Relaxed structures from a DFT study of Mn at the coincidence interface of Mo(110) with Ru(0001)

They can include metastable forms and reference structures, such as a clean host or a free molecule. Learned potentials proposed many of the starting structures, and made any amorphous part.

A periodic cell (MnMo89Ru64, net moment 3 μB), relaxed in r2SCAN with the first 31 atoms held:
154
Lattice="-5.4571 -7.7175 0 11.8238 -2.5725 0 -0.0549 -0.0776 21.9907" pbc="T T T"
Ru -0.762 -8.306 18.39
Ru -5.352 -7.652 18.4
Ru 6.519 -7.525 18.443
Ru 1.784 -7.045 18.424
Ru 4.373 -6.079 18.427
Ru -0.421 -5.485 18.424
Ru 6.842 -4.699 18.4
Ru 9.372 -3.754 18.443
Ru 4.514 -3.25 18.439
Ru -0.374 -2.723 18.427
Ru 2.247 -1.646 18.439
Ru 4.053 -8.742 18.524
Ru -2.884 -6.584 18.488
Ru 9.046 -6.485 18.524
Ru 7.026 -2.016 18.488
Ru 2.083 -4.283 18.559
Mo -3.232 -7.916 20.695
Mo 2.267 -7.928 20.73
Mo 4.991 -7.882 20.741
Mo 7.729 -7.918 20.704
Mo -0.415 -7.815 20.73
Mo 1.317 -5.367 20.724
Mo 6.768 -5.431 20.709
Mo -1.415 -5.324 20.73
Mo 4.039 -5.251 20.724
Mo 9.545 -5.314 20.741
Mo 0.518 -2.761 20.724
Mo 5.887 -2.788 20.695
Mo 11.262 -2.821 20.709
Mo 3.181 -2.73 20.727
Mo 8.598 -2.744 20.704
Mo 1.397 -9.116 0.949
Mo -2.246 -6.542 0.948
Mo 4.12 -9.123 0.959
Mo 6.847 -9.123 0.951
Mo 0.491 -6.535 0.98
Mo 3.211 -6.535 0.965
Mo 5.941 -6.548 0.965
Mo 8.666 -6.548 0.958
Mo -0.416 -3.969 0.965
Mo 2.308 -3.962 0.97
Mo 5.037 -3.966 0.952
Mo 7.754 -3.977 0.952
Mo 10.486 -3.974 0.964
Mo 1.397 -1.39 0.952
Mo 4.132 -1.387 0.951
Mo -3.149 -7.828 3.182
Mo -0.421 -7.823 3.182
Mo 2.307 -7.828 3.184
Mo 5.031 -7.828 3.186
Mo 7.762 -7.832 3.181
Mo -1.333 -5.252 3.185
Mo 1.4 -5.253 3.188
Mo 4.127 -5.251 3.185
Mo 6.851 -5.258 3.176
Mo 9.581 -5.256 3.183
Mo 0.489 -2.679 3.187
Mo 3.218 -2.677 3.184
Mo 5.943 -2.681 3.186
Mo 8.67 -2.685 3.181
Mo 11.399 -2.687 3.178
Mo 1.397 -9.112 5.409
Mo 4.126 -9.112 5.405
Mo 6.856 -9.117 5.409
Mo -2.24 -6.541 5.406
Mo 0.492 -6.537 5.412
Mo 3.214 -6.532 5.422
Mo 5.943 -6.542 5.409
Mo 8.673 -6.538 5.406
Mo -0.417 -3.964 5.41
Mo 2.312 -3.964 5.421
Mo 5.036 -3.967 5.41
Mo 7.763 -3.97 5.413
Mo 10.49 -3.969 5.413
Mo 1.399 -1.392 5.409
Mo 4.129 -1.39 5.42
Mo -3.148 -7.826 7.645
Mo -0.417 -7.818 7.62
Mo 2.317 -7.823 7.636
Mo 5.036 -7.831 7.624
Mo 7.768 -7.832 7.624
Mo -1.328 -5.253 7.629
Mo 4.133 -5.252 7.646
Mo 6.85 -5.261 7.63
Mo 9.597 -5.269 7.633
Mo 0.494 -2.658 7.637
Mo 3.224 -2.672 7.648
Mo 5.942 -2.676 7.646
Mo 8.668 -2.678 7.63
Mo 11.393 -2.686 7.634
Mo 1.383 -5.228 7.657
Mo 6.861 -9.139 9.839
Mo 0.479 -6.592 9.838
Mo 8.691 -6.512 9.85
Mn -0.338 -3.952 9.824
Mo 7.747 -3.984 9.837
Mo 1.421 -9.164 9.87
Mo 4.138 -9.076 9.864
Mo 5.976 -6.643 9.859
Mo -2.276 -6.505 9.867
Mo 3.22 -6.475 9.87
Mo 2.336 -3.977 9.892
Mo 5.019 -3.976 9.884
Mo 10.381 -3.979 9.865
Mo 1.381 -1.439 9.883
Mo 4.184 -1.293 9.855
Ru 8.082 -7.758 12.025
Ru 1.156 -5.607 12.043
Ru 8.63 -2.362 12.035
Ru 5.666 -8.871 12.149
Ru -3.886 -7.834 12.111
Ru -1.295 -6.821 12.146
Ru 3.64 -4.588 12.14
Ru -1.238 -4.07 12.137
Ru 6.174 -3.367 12.107
Ru 1.251 -2.918 12.109
Ru 0.806 -8.315 12.154
Ru 3.37 -7.356 12.163
Ru 5.847 -6.003 12.191
Ru 8.39 -5.011 12.151
Ru 3.746 -1.93 12.152
Ru -0.81 -1.289 12.199
Ru -0.741 -8.272 14.234
Ru 6.56 -7.543 14.244
Ru 1.791 -7.071 14.231
Ru -2.94 -6.59 14.238
Ru -0.456 -5.474 14.216
Ru 9.334 -3.718 14.249
Ru 7.045 -2.068 14.245
Ru 2.205 -1.633 14.242
Ru 6.377 -10.262 14.259
Ru 4.067 -8.744 14.283
Ru 9.053 -6.477 14.266
Ru 4.288 -6.004 14.26
Ru 6.836 -4.801 14.255
Ru 2.045 -4.335 14.264
Ru 4.544 -3.275 14.254
Ru -0.277 -2.777 14.25
Ru 5.647 -8.839 16.342
Ru 0.868 -8.362 16.329
Ru -3.83 -7.885 16.302
Ru 8.142 -7.753 16.314
Ru 3.366 -7.289 16.349
Ru -1.36 -6.782 16.324
Ru 5.913 -6.091 16.34
Ru 1.137 -5.612 16.291
Ru 8.423 -5.019 16.337
Ru 3.622 -4.561 16.337
Ru -1.181 -4.074 16.348
Ru 6.118 -3.341 16.302
Ru 1.304 -2.922 16.333
Ru 8.612 -2.301 16.323
Ru 3.803 -1.844 16.308
Ru -0.901 -1.274 16.337

A slab (MnMo89Ru64, net moment 3.4 μB), relaxed in r2SCAN with the first 31 atoms held:
154
Lattice="-5.4571 -7.7175 0 11.8238 -2.5725 0 0 0 32.57" pbc="T T F"
Ru -0.761 -8.306 12.695
Ru -5.352 -7.652 12.705
Ru 6.519 -7.525 12.748
Ru 1.785 -7.045 12.729
Ru 4.373 -6.079 12.733
Ru -0.421 -5.485 12.729
Ru 6.843 -4.699 12.705
Ru 9.372 -3.754 12.748
Ru 4.515 -3.25 12.744
Ru -0.373 -2.723 12.733
Ru 2.247 -1.647 12.744
Ru 4.053 -8.742 12.829
Ru -2.884 -6.584 12.793
Ru 9.047 -6.485 12.829
Ru 7.027 -2.016 12.793
Ru 2.083 -4.283 12.865
Mo -3.232 -7.916 15
Mo 2.268 -7.928 15.035
Mo 4.991 -7.882 15.046
Mo 7.729 -7.918 15.009
Mo -0.414 -7.815 15.035
Mo 1.317 -5.367 15.029
Mo 6.769 -5.432 15.014
Mo -1.415 -5.324 15.035
Mo 4.04 -5.251 15.029
Mo 9.545 -5.314 15.046
Mo 0.519 -2.761 15.029
Mo 5.887 -2.788 15
Mo 11.263 -2.821 15.014
Mo 3.182 -2.73 15.032
Mo 8.598 -2.745 15.009
Ru 5.663 -8.872 6.511
Ru 0.883 -8.382 6.509
Ru -3.888 -7.896 6.503
Ru 8.157 -7.74 6.501
Ru 3.388 -7.263 6.51
Ru -1.378 -6.783 6.509
Ru 5.892 -6.131 6.517
Ru 1.119 -5.648 6.506
Ru 8.392 -5.01 6.512
Ru 3.621 -4.539 6.5
Ru -1.158 -4.05 6.51
Ru 10.896 -3.881 6.517
Ru 6.125 -3.402 6.503
Ru 1.332 -2.922 6.5
Ru 8.626 -2.282 6.501
Ru 3.841 -1.798 6.5
Ru 4.069 -8.708 8.544
Ru -0.704 -8.227 8.518
Ru 6.581 -7.569 8.536
Ru 1.802 -7.083 8.524
Ru -2.963 -6.595 8.53
Ru 4.302 -5.974 8.529
Ru -0.46 -5.483 8.524
Ru 6.815 -4.827 8.519
Ru 2.04 -4.348 8.531
Ru -2.748 -3.888 8.544
Ru 9.312 -3.712 8.536
Ru 4.531 -3.247 8.519
Ru -0.248 -2.757 8.528
Ru 7.045 -2.096 8.53
Ru 2.246 -1.632 8.518
Ru -0.004 -0.005 8.519
Ru 5.652 -8.852 10.637
Ru 0.877 -8.368 10.634
Ru -3.838 -7.896 10.604
Ru 8.15 -7.75 10.628
Ru 3.374 -7.274 10.642
Ru -1.365 -6.782 10.634
Ru 5.911 -6.1 10.632
Ru 1.142 -5.616 10.607
Ru 8.411 -5.015 10.637
Ru 3.626 -4.55 10.639
Ru -1.166 -4.063 10.642
Ru 6.111 -3.355 10.604
Ru 1.317 -2.92 10.638
Ru 8.619 -2.291 10.628
Ru 3.819 -1.828 10.597
Ru -0.905 -1.281 10.632
Mo 6.792 -9.202 17.247
Mo -2.3 -6.622 17.239
Mo 7.701 -4.058 17.245
Mo 4.983 -4.046 17.248
Mo 1.34 -1.469 17.248
Mo 4.074 -1.465 17.246
Mo 6.799 -1.479 17.243
Mo 4.067 -9.201 17.253
Mo 0.432 -6.615 17.276
Mo 3.157 -6.615 17.259
Mo 5.884 -6.624 17.252
Mo 8.61 -6.627 17.255
Mo 10.431 -4.052 17.259
Mo -0.474 -4.047 17.259
Mo 2.252 -4.042 17.261
Mo -3.212 -7.906 19.478
Mo -0.478 -7.905 19.467
Mo 2.252 -7.912 19.471
Mo 4.98 -7.91 19.477
Mo 7.705 -7.912 19.462
Mo -1.397 -5.331 19.477
Mo 1.34 -5.335 19.477
Mo 4.069 -5.332 19.47
Mo 6.797 -5.342 19.472
Mo 9.526 -5.333 19.48
Mo 0.433 -2.761 19.473
Mo 3.161 -2.759 19.47
Mo 5.888 -2.763 19.471
Mo 8.611 -2.764 19.471
Mo 11.339 -2.768 19.474
Mo 4.065 -9.194 21.702
Mo 6.797 -9.193 21.712
Mo -2.302 -6.622 21.7
Mo 0.43 -6.621 21.695
Mo 3.158 -6.622 21.698
Mo 5.89 -6.623 21.7
Mo 8.613 -6.621 21.712
Mo 10.435 -4.05 21.698
Mo -0.476 -4.05 21.704
Mo 2.245 -4.046 21.709
Mo 4.981 -4.049 21.693
Mo 7.707 -4.045 21.704
Mo 1.338 -1.477 21.702
Mo 4.066 -1.477 21.698
Mo 6.799 -1.48 21.706
Mo -3.201 -7.915 23.948
Mo -0.481 -7.907 23.937
Mo 2.244 -7.906 23.932
Mo 4.969 -7.905 23.945
Mo -1.381 -5.341 23.944
Mo 1.345 -5.335 23.933
Mo 4.069 -5.337 23.938
Mo 6.789 -5.327 23.948
Mo 9.521 -5.349 23.93
Mo 3.165 -2.768 23.93
Mo 5.881 -2.758 23.933
Mo 11.348 -2.749 23.93
Mo 7.706 -7.908 23.955
Mo 8.643 -2.784 23.967
Mo 0.401 -2.742 23.969
Mo 6.772 -9.211 26.05
Mo 4.035 -9.13 26.06
Mo -2.299 -6.626 26.058
Mo 0.42 -6.629 26.068
Mo 3.168 -6.613 26.065
Mo 5.887 -6.617 26.059
Mo 8.64 -6.603 26.052
Mo -0.446 -4.112 26.059
Mo 4.961 -4.058 26.071
Mo 2.242 -4.043 26.067
Mo 7.634 -4.033 26.056
Mo 1.412 -1.495 26.056
Mo 4.085 -1.467 26.07
Mo 6.801 -1.485 26.065
Mn 10.434 -4.049 26.21

A slab (MnMo89Ru64, net moment 3.1 μB), relaxed in r2SCAN with the first 31 atoms held:
154
Lattice="-5.4571 -7.7175 0 11.8238 -2.5725 0 0 0 32.57" pbc="T T F"
Ru -0.761 -8.306 12.695
Ru -5.352 -7.652 12.705
Ru 6.519 -7.525 12.748
Ru 1.785 -7.045 12.729
Ru 4.373 -6.079 12.733
Ru -0.421 -5.485 12.729
Ru 6.843 -4.699 12.705
Ru 9.372 -3.754 12.748
Ru 4.515 -3.25 12.744
Ru -0.373 -2.723 12.733
Ru 2.247 -1.647 12.744
Ru 4.053 -8.742 12.829
Ru -2.884 -6.584 12.793
Ru 9.047 -6.485 12.829
Ru 7.027 -2.016 12.793
Ru 2.083 -4.283 12.865
Mo -3.232 -7.916 15
Mo 2.268 -7.928 15.035
Mo 4.991 -7.882 15.046
Mo 7.729 -7.918 15.009
Mo -0.414 -7.815 15.035
Mo 1.317 -5.367 15.029
Mo 6.769 -5.432 15.014
Mo -1.415 -5.324 15.035
Mo 4.04 -5.251 15.029
Mo 9.545 -5.314 15.046
Mo 0.519 -2.761 15.029
Mo 5.887 -2.788 15
Mo 11.263 -2.821 15.014
Mo 3.182 -2.73 15.032
Mo 8.598 -2.745 15.009
Ru 5.663 -8.872 6.511
Ru 0.883 -8.382 6.51
Ru -3.888 -7.896 6.504
Ru 8.157 -7.74 6.501
Ru 3.387 -7.262 6.51
Ru -1.379 -6.783 6.51
Ru 5.892 -6.131 6.518
Ru 1.119 -5.648 6.506
Ru 8.392 -5.01 6.512
Ru 3.622 -4.539 6.501
Ru -1.158 -4.05 6.51
Ru 10.896 -3.881 6.517
Ru 6.125 -3.402 6.503
Ru 1.332 -2.921 6.5
Ru 8.626 -2.281 6.501
Ru 3.841 -1.798 6.5
Ru 4.069 -8.708 8.544
Ru -0.704 -8.227 8.518
Ru 6.581 -7.569 8.536
Ru 1.802 -7.083 8.524
Ru -2.963 -6.595 8.53
Ru 4.302 -5.974 8.529
Ru -0.46 -5.483 8.524
Ru 6.815 -4.827 8.519
Ru 2.04 -4.348 8.531
Ru -2.748 -3.888 8.544
Ru 9.312 -3.712 8.536
Ru 4.53 -3.247 8.519
Ru -0.248 -2.757 8.529
Ru 7.045 -2.096 8.53
Ru 2.246 -1.632 8.518
Ru -0.004 -0.005 8.519
Ru 5.651 -8.852 10.637
Ru 0.876 -8.367 10.634
Ru -3.839 -7.896 10.604
Ru 8.15 -7.75 10.629
Ru 3.374 -7.274 10.642
Ru -1.365 -6.782 10.634
Ru 5.911 -6.1 10.632
Ru 1.142 -5.616 10.608
Ru 8.411 -5.015 10.637
Ru 3.626 -4.55 10.639
Ru -1.166 -4.063 10.642
Ru 6.11 -3.355 10.604
Ru 1.317 -2.92 10.639
Ru 8.619 -2.291 10.629
Ru 3.819 -1.828 10.597
Ru -0.905 -1.281 10.632
Mo 6.792 -9.203 17.245
Mo -2.302 -6.62 17.244
Mo 7.699 -4.057 17.245
Mo 4.983 -4.046 17.249
Mo 1.341 -1.47 17.246
Mo 4.076 -1.465 17.245
Mo 6.799 -1.479 17.244
Mo 4.066 -9.2 17.254
Mo 0.435 -6.618 17.274
Mo 3.156 -6.614 17.259
Mo 5.887 -6.627 17.256
Mo 8.609 -6.624 17.253
Mo 10.431 -4.053 17.256
Mo -0.472 -4.049 17.26
Mo 2.252 -4.043 17.262
Mo -3.21 -7.91 19.472
Mo -0.476 -7.907 19.467
Mo 2.25 -7.91 19.481
Mo 4.977 -7.907 19.474
Mo 7.703 -7.911 19.47
Mo -1.394 -5.333 19.472
Mo 1.341 -5.337 19.479
Mo 4.07 -5.333 19.471
Mo 6.797 -5.341 19.475
Mo 9.523 -5.333 19.473
Mo 0.434 -2.759 19.47
Mo 3.161 -2.759 19.474
Mo 5.888 -2.764 19.473
Mo 8.612 -2.765 19.469
Mo 11.341 -2.767 19.47
Mo 4.072 -9.197 21.706
Mo 6.796 -9.193 21.699
Mo -2.299 -6.628 21.683
Mo 0.416 -6.613 21.715
Mo 3.161 -6.624 21.706
Mo 5.883 -6.62 21.701
Mo 8.627 -6.631 21.717
Mo 10.435 -4.05 21.696
Mo -0.479 -4.045 21.687
Mo 2.25 -4.05 21.699
Mo 4.976 -4.048 21.705
Mo 7.705 -4.048 21.704
Mo 1.338 -1.475 21.696
Mo 4.067 -1.478 21.7
Mo 6.796 -1.479 21.701
Mo -3.191 -7.883 23.929
Mo -0.483 -7.91 23.938
Mo 2.245 -7.906 23.945
Mo 4.979 -7.912 23.949
Mo 7.704 -7.911 23.936
Mn -1.39 -5.337 23.901
Mo 1.341 -5.331 23.938
Mo 4.066 -5.333 23.949
Mo 6.801 -5.337 23.945
Mo 9.527 -5.336 23.937
Mo 0.411 -2.788 23.929
Mo 3.154 -2.759 23.947
Mo 5.884 -2.763 23.948
Mo 8.619 -2.763 23.946
Mo 11.349 -2.767 23.95
Mo 8.663 -6.651 26.012
Mo 0.382 -6.591 26.011
Mo 1.343 -9.194 26.06
Mo 4.074 -9.197 26.066
Mo 6.81 -9.212 26.068
Mo -2.317 -6.654 26.078
Mo 3.159 -6.624 26.06
Mo 5.887 -6.62 26.061
Mo 7.703 -4.051 26.06
Mo 10.457 -4.054 26.069
Mo -0.463 -4.016 26.078
Mo 2.232 -4.033 26.069
Mo 4.971 -4.045 26.064
Mo 1.34 -1.478 26.074
Mo 4.045 -1.472 26.067

A slab (MnMo90Ru64, net moment 3.7 μB), relaxed in r2SCAN with the first 31 atoms held:
155
Lattice="-5.4571 -7.7175 0 11.8238 -2.5725 0 0 0 32.57" pbc="T T F"
Ru -0.761 -8.306 12.695
Ru -5.352 -7.652 12.705
Ru 6.519 -7.525 12.748
Ru 1.785 -7.045 12.729
Ru 4.373 -6.079 12.733
Ru -0.421 -5.485 12.729
Ru 6.843 -4.699 12.705
Ru 9.372 -3.754 12.748
Ru 4.515 -3.25 12.744
Ru -0.373 -2.723 12.733
Ru 2.247 -1.647 12.744
Ru 4.053 -8.742 12.829
Ru -2.884 -6.584 12.793
Ru 9.047 -6.485 12.829
Ru 7.027 -2.016 12.793
Ru 2.083 -4.283 12.865
Mo -3.232 -7.916 15
Mo 2.268 -7.928 15.035
Mo 4.991 -7.882 15.046
Mo 7.729 -7.918 15.009
Mo -0.414 -7.815 15.035
Mo 1.317 -5.367 15.029
Mo 6.769 -5.432 15.014
Mo -1.415 -5.324 15.035
Mo 4.04 -5.251 15.029
Mo 9.545 -5.314 15.046
Mo 0.519 -2.761 15.029
Mo 5.887 -2.788 15
Mo 11.263 -2.821 15.014
Mo 3.182 -2.73 15.032
Mo 8.598 -2.745 15.009
Mn 4.558 -3.225 4.558
Ru 5.657 -8.86 6.505
Ru 0.88 -8.385 6.502
Ru -3.872 -7.905 6.503
Ru 8.157 -7.74 6.5
Ru 3.4 -7.257 6.508
Ru -1.384 -6.795 6.509
Ru 5.894 -6.138 6.51
Ru 1.121 -5.639 6.504
Ru 8.384 -4.999 6.51
Ru 3.575 -4.589 6.481
Ru -1.148 -4.05 6.504
Ru 10.896 -3.881 6.514
Ru 6.203 -3.408 6.484
Ru 1.329 -2.923 6.494
Ru 8.616 -2.292 6.502
Ru 3.804 -1.734 6.483
Ru 4.073 -8.709 8.545
Ru -0.694 -8.222 8.526
Ru 6.583 -7.572 8.532
Ru 1.805 -7.081 8.521
Ru -2.965 -6.592 8.529
Ru 4.309 -5.981 8.537
Ru -0.462 -5.48 8.525
Ru 6.819 -4.838 8.531
Ru 2.028 -4.344 8.539
Ru -2.743 -3.89 8.54
Ru 9.316 -3.713 8.536
Ru 4.53 -3.248 8.503
Ru -0.254 -2.756 8.526
Ru 11.817 -2.573 8.513
Ru 7.049 -2.085 8.541
Ru 2.232 -1.634 8.534
Ru 5.654 -8.852 10.638
Ru 0.877 -8.366 10.638
Ru -3.841 -7.89 10.604
Ru 8.15 -7.749 10.628
Ru 3.371 -7.274 10.641
Ru -1.366 -6.78 10.632
Ru 5.91 -6.1 10.635
Ru 1.142 -5.619 10.607
Ru 8.415 -5.016 10.637
Ru 3.627 -4.549 10.631
Ru -1.166 -4.061 10.643
Ru 6.11 -3.356 10.596
Ru 1.315 -2.92 10.643
Ru 8.622 -2.292 10.628
Ru 3.821 -1.829 10.589
Ru -0.904 -1.279 10.632
Mo 6.792 -9.203 17.245
Mo -2.302 -6.62 17.243
Mo 7.7 -4.057 17.246
Mo 4.982 -4.046 17.247
Mo 1.342 -1.47 17.248
Mo 4.076 -1.465 17.247
Mo 6.798 -1.479 17.243
Mo 4.066 -9.2 17.253
Mo 0.434 -6.617 17.275
Mo 3.156 -6.614 17.258
Mo 5.886 -6.626 17.256
Mo 8.61 -6.625 17.254
Mo 10.431 -4.053 17.256
Mo -0.472 -4.048 17.259
Mo 2.252 -4.042 17.262
Mo -3.209 -7.908 19.474
Mo -0.478 -7.905 19.468
Mo 2.252 -7.911 19.474
Mo 4.977 -7.907 19.474
Mo 7.706 -7.912 19.471
Mo -1.394 -5.333 19.473
Mo 1.339 -5.336 19.479
Mo 4.069 -5.332 19.471
Mo 6.794 -5.34 19.468
Mo 9.525 -5.334 19.474
Mo 0.432 -2.761 19.472
Mo 3.162 -2.759 19.472
Mo 5.888 -2.763 19.474
Mo 8.612 -2.765 19.47
Mo 11.341 -2.766 19.468
Mo 1.337 -9.194 21.7
Mo 4.069 -9.195 21.702
Mo 6.796 -9.193 21.703
Mo -2.298 -6.624 21.7
Mo 0.43 -6.621 21.702
Mo 3.159 -6.622 21.705
Mo 5.886 -6.621 21.701
Mo 8.614 -6.621 21.703
Mo 10.435 -4.05 21.701
Mo -0.48 -4.049 21.705
Mo 2.249 -4.049 21.703
Mo 4.98 -4.049 21.701
Mo 7.707 -4.049 21.703
Mo 1.338 -1.474 21.701
Mo 4.068 -1.477 21.705
Mo -3.208 -7.907 23.945
Mo -0.48 -7.909 23.945
Mo 2.249 -7.908 23.945
Mo 4.977 -7.909 23.946
Mo 7.706 -7.908 23.943
Mo -1.389 -5.335 23.945
Mo 1.34 -5.334 23.946
Mo 4.068 -5.335 23.946
Mo 6.797 -5.335 23.946
Mo 9.524 -5.336 23.945
Mo 0.43 -2.763 23.946
Mo 3.158 -2.763 23.943
Mo 5.888 -2.762 23.946
Mo 8.615 -2.763 23.944
Mo 11.344 -2.762 23.946
Mo 1.339 -9.194 26.067
Mo 4.069 -9.193 26.069
Mo 6.795 -9.193 26.068
Mo -2.299 -6.621 26.067
Mo 0.43 -6.621 26.069
Mo 3.158 -6.621 26.066
Mo 5.888 -6.622 26.068
Mo 8.616 -6.62 26.069
Mo 2.248 -4.05 26.07
Mo -0.479 -4.048 26.067
Mo 4.976 -4.048 26.067
Mo 7.707 -4.05 26.068
Mo 10.433 -4.048 26.068
Mo 1.341 -1.478 26.067
Mo 4.068 -1.476 26.067

A slab (MnMo90Ru64, net moment 3.8 μB), relaxed in r2SCAN with the first 31 atoms held:
155
Lattice="-5.4571 -7.7175 0 11.8238 -2.5725 0 0 0 32.57" pbc="T T F"
Ru -0.761 -8.306 12.695
Ru -5.352 -7.652 12.705
Ru 6.519 -7.525 12.748
Ru 1.785 -7.045 12.729
Ru 4.373 -6.079 12.733
Ru -0.421 -5.485 12.729
Ru 6.843 -4.699 12.705
Ru 9.372 -3.754 12.748
Ru 4.515 -3.25 12.744
Ru -0.373 -2.723 12.733
Ru 2.247 -1.647 12.744
Ru 4.053 -8.742 12.829
Ru -2.884 -6.584 12.793
Ru 9.047 -6.485 12.829
Ru 7.027 -2.016 12.793
Ru 2.083 -4.283 12.865
Mo -3.232 -7.916 15
Mo 2.268 -7.928 15.035
Mo 4.991 -7.882 15.046
Mo 7.729 -7.918 15.009
Mo -0.414 -7.815 15.035
Mo 1.317 -5.367 15.029
Mo 6.769 -5.432 15.014
Mo -1.415 -5.324 15.035
Mo 4.04 -5.251 15.029
Mo 9.545 -5.314 15.046
Mo 0.519 -2.761 15.029
Mo 5.887 -2.788 15
Mo 11.263 -2.821 15.014
Mo 3.182 -2.73 15.032
Mo 8.598 -2.745 15.009
Ru 5.663 -8.872 6.51
Ru 0.883 -8.382 6.509
Ru -3.888 -7.896 6.504
Ru 8.158 -7.74 6.501
Ru 3.388 -7.262 6.51
Ru -1.378 -6.782 6.509
Ru 5.892 -6.131 6.517
Ru 1.119 -5.647 6.506
Ru 8.392 -5.009 6.511
Ru 3.622 -4.539 6.5
Ru -1.158 -4.05 6.509
Ru 10.896 -3.881 6.517
Ru 6.125 -3.402 6.503
Ru 1.332 -2.921 6.5
Ru 8.626 -2.281 6.501
Ru 3.841 -1.798 6.5
Ru 4.069 -8.708 8.544
Ru -0.704 -8.227 8.517
Ru 6.582 -7.569 8.536
Ru 1.802 -7.083 8.524
Ru -2.963 -6.595 8.53
Ru 4.302 -5.974 8.529
Ru -0.46 -5.483 8.524
Ru 6.815 -4.826 8.519
Ru 2.04 -4.348 8.531
Ru -2.748 -3.888 8.544
Ru 9.312 -3.712 8.536
Ru 4.53 -3.247 8.519
Ru -0.248 -2.756 8.528
Ru 7.045 -2.096 8.53
Ru 2.247 -1.632 8.518
Ru -0.004 -0.004 8.519
Ru 5.651 -8.852 10.637
Ru 0.877 -8.367 10.634
Ru -3.839 -7.895 10.604
Ru 8.15 -7.75 10.628
Ru 3.374 -7.274 10.642
Ru -1.364 -6.782 10.634
Ru 5.911 -6.1 10.632
Ru 1.142 -5.616 10.607
Ru 8.411 -5.015 10.636
Ru 3.626 -4.55 10.639
Ru -1.166 -4.063 10.642
Ru 6.11 -3.355 10.604
Ru 1.317 -2.92 10.638
Ru 8.619 -2.291 10.628
Ru 3.819 -1.828 10.597
Ru -0.905 -1.281 10.632
Mo 6.792 -9.203 17.245
Mo -2.303 -6.62 17.243
Mo 7.699 -4.057 17.245
Mo 4.982 -4.046 17.248
Mo 1.341 -1.471 17.248
Mo 4.075 -1.466 17.246
Mo 6.798 -1.479 17.243
Mo 4.066 -9.2 17.251
Mo 0.433 -6.617 17.276
Mo 3.156 -6.615 17.258
Mo 5.886 -6.627 17.256
Mo 8.61 -6.626 17.255
Mo 10.431 -4.052 17.255
Mo -0.472 -4.048 17.259
Mo 2.252 -4.043 17.263
Mo -3.209 -7.907 19.474
Mo -0.478 -7.906 19.469
Mo 2.254 -7.912 19.473
Mo 4.978 -7.905 19.474
Mo 7.706 -7.91 19.471
Mo -1.393 -5.333 19.474
Mo 1.34 -5.336 19.479
Mo 4.07 -5.332 19.472
Mo 6.794 -5.34 19.469
Mo 9.524 -5.335 19.475
Mo 0.431 -2.761 19.472
Mo 3.161 -2.758 19.473
Mo 5.887 -2.765 19.475
Mo 8.611 -2.767 19.469
Mo 11.339 -2.765 19.468
Mo 1.335 -9.194 21.699
Mo 4.069 -9.195 21.705
Mo 6.799 -9.195 21.702
Mo -2.297 -6.624 21.699
Mo 0.428 -6.621 21.703
Mo 3.156 -6.619 21.705
Mo 5.886 -6.622 21.701
Mo 8.614 -6.621 21.703
Mo 10.436 -4.053 21.701
Mo -0.479 -4.049 21.704
Mo 2.248 -4.049 21.701
Mo 4.98 -4.049 21.701
Mo 7.706 -4.049 21.703
Mo 1.339 -1.475 21.702
Mo 4.067 -1.477 21.704
Mo -3.206 -7.91 23.945
Mo -0.482 -7.907 23.945
Mo 2.243 -7.904 23.941
Mo 4.97 -7.92 23.924
Mo 7.708 -7.916 23.941
Mo -1.397 -5.331 23.948
Mo 1.337 -5.332 23.947
Mo 4.06 -5.337 23.943
Mo 6.797 -5.335 23.938
Mo 9.531 -5.336 23.943
Mo 0.432 -2.765 23.946
Mo 3.165 -2.768 23.946
Mo 5.885 -2.755 23.943
Mo 8.622 -2.752 23.923
Mo 11.35 -2.767 23.942
Mo 4.069 -9.193 26.037
Mo 1.324 -9.192 26.076
Mo 6.811 -9.196 26.076
Mo -2.299 -6.617 26.077
Mo 0.431 -6.62 26.073
Mo 3.152 -6.609 26.075
Mo 5.874 -6.641 26.067
Mo 8.61 -6.617 26.122
Mo -0.487 -4.05 26.077
Mo 4.982 -4.051 26.12
Mo 10.44 -4.062 26.076
Mo 2.254 -4.049 26.08
Mo 7.72 -4.031 26.066
Mo 1.339 -1.48 26.072
Mo 4.068 -1.481 26.078
Mn 6.794 -5.333 28.138
